gaseous EtPO3H2, name: ethylphosphonic acid | B2GP-PLYP-D3(BJ)//ωB97X-D3(BJ) | vertical ionization energy 10.94 eV
freestanding (111) membrane of 4 cation layers taken from the rhombohedral R3 polymorph of HfO2, indices referred to a 5.1 × 5.1 × 5.1 Å cell, clean surfaces, faces labeled by the as-cut polarization | PBEsol on r2SCAN+rVV10 geometries (remark: not checked against measurements; the film left that phase as it relaxed, and what it became depends on the search) | surface excess energy per unit area relative to the parent crystal, averaged over both sides 1.002 J/m² | energy measured from that of the bulk P21/c monoclinic structure 536.8 meV per cation | vacuum level offset ΔE_vac (positive polar face minus negative polar face) -1.64 eV